| Compound | Space group | Functional | Hf-site Vzz [×10²¹ V/m²] | Electric field gradient asymmetry η at the hafnium nucleus | Absolute value of the nuclear quadrupole coupling constant of hafnium [MHz] | max. NQR freq. (Hf) [MHz] | V-site Vzz [×10²¹ V/m²] | Electric field gradient asymmetry η at the vanadium nucleus |
|---|---|---|---|---|---|---|---|---|
| rhombohedral AlV3Hf2 | R-3m | r2SCAN meta-GGA | -12.2 | 0.49 | 992 | 207 | 0.87 | 0.11 |